Simulation summary

Neutral interstitial oxygen (O_i) in strontium platinum silicide (SrPt3Si2) (P63/mmc, no. 194) (36-atom supercell, referenced to the pure elements) was studied in r²SCAN, where its ΔE_f equals -3.39 eV.
P substituting for N (site 1 of 6) in Al3B4N6As (R3m) (16.7% P) was studied in vdW-DF-cx, where its density of states within about 0.4 eV of the Fermi energy equals 0.045 states/eV per atom.
A (0001)-oriented film of NbRu3 intermetallic (t ≈ 9 Å, outermost Ru atoms replaced with Cu) was studied in PBEsol, where its density of states within about 0.2 eV of the Fermi energy equals 0.691 states/eV per atom.
Neutral interstitial lithium (Li_i) in Ca6GeO8 (Fm-3m, no. 225) (30-atom supercell, referenced to the pure elements) was studied in AM05 (remark: doubtful: it includes the strain energy of another functional's geometry), where its ΔE_f equals -0.17 eV.
Y8Ir6CuAu intermetallic (I4/mmm, no. 139) was studied in r²SCAN, where its density ρ equals 10.76 g/cm3, its ⟨d_NN⟩ equals 2.958 angstrom, its a equals 4.813 angstrom, its lattice parameter c equals 28.33 angstrom, its mean interatomic distance between gold and its 14 nearest neighbouring atoms equals 3.244 angstrom and its mean interatomic distance between copper and its 14 nearest neighbouring atoms equals 3.239 angstrom.
Magnesium-site beryllium (BeMg) in Mg2CdS2Se (Cmc21, no. 36) (1 of 12 replaced) was studied in PBEsol, where its ΔE_sub equals 1.08 eV.
Within PBEsol, a neutral Ga-on-As antisite (next to 1 Ga and 5 In) in In4Ga3As2Sb5 (P1) (28-atom cell, from the pure elements) is found to have a ΔE_f of 0.40 eV.
B1 AmP was studied in PBEsol, where its density of states within about 0.4 eV of the Fermi energy equals 2.062 states/eV per atom, its spin polarisation near the Fermi level equals 96.19 %, its shear modulus (VRH average) equals 52.43 GPa, its isotropic Young's modulus in the Voigt–Reuss–Hill (VRH) scheme equals 130.2 GPa, its elastic constant C11 equals 221.9 GPa and its elastic constant C12 equals 14.84 GPa.
Within PBEsol, a (11-20)-oriented surface of Pt2CuIn4 intermetallic (R-3m, no. 166) (10.7 Å thick film) is found to have a surface formation energy of 0.99 J m⁻².
scandium copper nickel germanide (Sc2CuNi5Ge) (Cm, no. 8) was studied in SevenNet-0 (machine-learned potential), where its enthalpy of formation equals -0.45 eV/atom.
Within HSE06, BaLaPSe (R3m, no. 160) is found to have a shear modulus (VRH average) of 32.65 GPa, an isotropic Young's modulus in the Voigt–Reuss–Hill (VRH) scheme of 81.44 GPa, an elastic constant C11 of 95.85 GPa, an elastic constant C12 of 29.28 GPa, an elastic constant C13 of 35.65 GPa and an elastic constant C33 of 90.39 GPa.
Within PBEsol, the (0001) surface of Cs3Bi2Cl9 (P321) (9.4 Å film) is found to have a surface formation energy of 0.05 J m⁻².